First-principles data

tantalum tungsten molybdenum silicide (TaWMo₂Si₈) (Cmm2, #35), P = 6 GPa / r²SCAN+rVV10 / density of states within about 0.4 eV of the Fermi level 0.218 states/eV per atom
Ca2BiVO6 (I4/m) / GGA-PBE / hole mass (harmonic mean over directions) 0.317 m_e
W-Mo compound WMo (Ama2, #40) / GGA-PBEsol / volume 15.7 Å³ per atom
tantalum tungsten telluride (TaWTe₄), atomically thin sheet / GGA-PBE / density of states within about 0.2 eV of the Fermi level 0.662 states/eV per atom
aluminium thiophosphate (P4̄2c, #112), under biaxial strain of +2.4% in the (001) plane / PBE+D3(BJ) (remark: doubtful) / lattice constant c 8.380 Å
HfSi3C4 (P3m1), at 6 GPa / GGA-PBEsol / volume 11.3 Å³ per atom
Ge, sheet / PET-OMat-S (machine-learned potential) / lowest optical phonon at the zone centre (negative if imaginary) -113.4 cm⁻¹
cadmium diiodide, atomically thin sheet / GGA-PBEsol / ionization energy 6.28 eV
Ge1 Sc2 Se2 Te2 (I4̄m2, #119), +3% strain applied along the [100] axis / LDA (remark: doubtful: the gap is so narrow that the bands may be crossed or inverted) / computed band gap 0.13 eV
Ta-W compound TaW (Cmmm, #65) / PET-MAD-S 1.6 (machine-learned potential) / formation energy -0.06 eV per atom
S4 Se2 Sn3 (P3̄m1, #164), P3̄m1 ordering, 17% unlike pairs / PBE+D3(BJ) / volume 23.4 Å³ per atom
CoAg3 (Pmm2), +3% uniaxial strain along [100] / GGA-PBEsol / volume 15.4 Å³ per atom